Computed values

| crystal | space group | theory | energy relative to hcp [meV per atom] |
|---|---|---|---|
| Kr | R-3m | r2SCAN+D3(BJ) | 0.00 |
| xenon | Im-3m | rev-vdW-DF2 | 7.77 |